Calculations on a free-standing (101) film of 6 cation layers cut from anatase (I41/amd) TiO2 (2×1 cell, bare, doped with 1 Ca for Ti and 1 O vacancy per 39 Å² cell, dopants in the second cation layer) with r2SCAN on r2SCAN+rVV10 geometries (remark: the same calculation in r2SCAN+rVV10 missed its lab check) yield a segregation energy from the film's middle (negative if favorable) of -0.052 eV per Ca.